| Compound | Method | Remark | Barrier height from the adsorbed reactant to the transition state [eV] |
|---|---|---|---|
| cyclo[CH(O)CHCHCHCH]* → cyclo[CCHCH(O)CHCH]* + H* on Ir(211) | RPBE//rev-vdW-DF2 | - | 1.08 |
| the reaction Ti(CH3)2* → Ti(CH3)* + CH3* on Si-terminated C54-TiSi2(111) | RPBE//rev-vdW-DF2 | the saddle is mainly another motion than the bond's breaking | 0.48 |